Calculated properties

Task: estimate the r²SCAN+rVV10 result for the PtGe<sub>5</sub>As<sub>2</sub>(103) surface (P-1, #2).
Answer: work function 4.81 eV

Task: estimate the r2SCAN result for Ir<sub>10</sub>Cu<sub>2</sub>Au<sub>16</sub>Be<sub>12</sub>Cd<sub>2</sub>Al<sub>3</sub> (C2/m, #12).
Answer: density 15.11 g/cm³, energy above competing phases 15 meV/atom, cohesive energy 4.70 eV/atom and states at Fermi level 0.21 per eV per atom